DFT results

When a surface Co atom (bonded to H and 9 Co, and to C of the adsorbate; level with the adsorbate-free surface's top heavy atom; one of 2 alike) beside intact adsorbed (benzene)(1,3-cyclohexadiene)ruthenium on clean Co(0001) (adsorbed at a surface density of 1.19 × 10¹⁴ per cm²) is calculated with PBEsol ΔSCF on r2SCAN+rVV10 geometries (remark: its lab check passed, but had no case like this; partly dissociated, with a bond stretched by over 18%; about the mean of a spin-split line), the Co 2p3/2 binding energy shift relative to the substrate peak is -0.11 eV.